Compound & System & Method & Remark & Quadrupole coupling C_Q of ⁷¹Ga [MHz] \\
\hline
InGaZnO$_4$ quenched into the amorphous state at 270 K ps⁻¹ & Ga atom (bonded to 5 O; 3.59 Å from the defect) at interstitial H (charge -1; as H on metal; nearest metals Zn at 1.6 Å, In at 1.9 Å, Zn at 2.9 Å, In at 3.1 Å and Ga at 3.2 Å) & HSE06 on r²SCAN geometries & such values missed their lab check; a learned potential made the glass; usually not the lowest form at this charge & -32.7 \\